{"compound": "PbMn₂F₆", "space_group": "P-31m, no. 162", "method": "HSE06 hybrid DFT", "net magnetization [μB per atom]": 1.11}